Within PBE0-D3(BJ)//ωB97X-D3(BJ), the gas-phase protolysis Mo((CH3)3CN)2(N(CH3)2)2 + H2O2 → Mo((CH3)3CN)2(N(CH3)2)(OOH) + HN(CH3)2 (remark: the same calculation in ωB97M-V missed its lab check on transition metals' reaction enthalpies) is found to have a reaction enthalpy ΔHr (298 K) of -30.6 kJ mol⁻¹.